First-principles data

Crystal	Space group	Method	Energy of formation [eV per atom]
orthorhombic TaIrCu	#63	r²SCAN	-0.45